Computed values

| Crystal | Symmetry | Case | Functional | Result |
|---|---|---|---|---|
| nickel dibromide (NiBr$_{2}$) | R$\bar{3}$m | +2.4% biaxial strain in the (0001) plane, other dimensions held | vdW-DF-C09 | net spin moment 0.67 μB per atom |
| Mo$_{2}$CoS$_{4}$ | C2/m | +1.5% biaxial strain in the (001) plane, other dimensions held | MACE-MPA-0 (machine-learned potential) | strain energy per atom 5.028 meV/atom; mean biaxial stress (tension positive) 3.331 GPa |
| bismuth indate (BiInO$_{3}$) | R32 | +2.25% shear strain between [1-100] and [11-20] | PBE0@PBE | calculated band gap 3.51 eV |
| 4H-carborundum | - | +2.4% shear strain between [11-20] and [1-100] | PBEsol | strain energy per atom 3.566 meV/atom; shearing stress 4.604 GPa |
| ordered Ga$_{0.5}$Al$_{0.5}$Sb | R3m | -2.25% uniaxial strain along [0001], other dimensions held | SevenNet-l3i5 (machine-learned potential) | strain energy per atom 3.155 meV/atom; uniaxial stress (tension positive) -1.518 GPa |
| Na2Mg2CS | P4mm | - | PET-MAD-S 1.6 (machine-learned potential) | volume 18.2 A^3/atom |
| Pb$_{2}$CoGe$_{2}$O$_{7}$ | P$\bar{4}$2$_{1}$m | - | PBE+U | net spin moment 0.00 μB per atom |
| Si$_{2}$GeO$_{6}$ | C2 | +2.4% biaxial strain in the (001) plane | PBEsol | lattice parameter a 8.864 Å; unit-cell edge length b 5.040 Å; lattice parameter c 5.473 Å; density ρ 3.054 g/cm^3; average distance from each atom to its closest neighbor 1.650 Å; minimum distance from Ge to its nearest neighbors 1.759 Å |